Calculated properties

Compound, Symmetry, System, Method, Remark, Electron affinity [eV], expt.
SnGeTe2, -, sheet, GGA-PBE, doubtful, 3.55, -
α-Ga2O3 (0001) surface, -, 9.0 Å thin film, rSCAN, -, 3.83, Ga2O3 (C2/m): electron affinity = 4 eV (approximate)
HfSnO4 (100) surface, Cmmm, 13.7 Å thin film, GGA-PBE, -, 6.10, -
zinc-blende GaP, F-43m, "(110) surface, 9.6 Å film", PBEsol+D3(BJ), -, 4.49, "electron affinity = 3.45 eV (single crystal, (110) face, cleaved surface, approximate preliminary value, photoemission)"